Formula  Theory  Remark  Reaction free energy at 200 °C with each gas at 1 bar [eV]  Reaction free energy at 300 °C with each gas at 1 bar [eV]  Reaction free energy at 400 °C with each gas at 1 bar [eV]
reaction 1/2 [RhCl(CO)2]2(g) + 2 AlI3(g) → RhAl(s) + AlClI2(g) + 2 CO(g) + 2 I2(g)  rev-vdW-DF2  this method missed its lab check, putting depositions too far uphill  0.53  0.21  -0.10